First-principles data

Compound; Space group; System; Theory; net magnetic moment μ [μB/atom]
MoFeB2; Pmc21; -2% biaxial strain in the (100) plane; PBEsol; 0.37